| Compound | expt. | Theory | Remark | Heat of formation [eV/atom] |
|---|---|---|---|---|
| cubic magnesium peroxide | formation enthalpy = -148.9 kcal/mol (298 K) | LDA | doubtful: it includes the strain energy of another functional's geometry | -2.04 |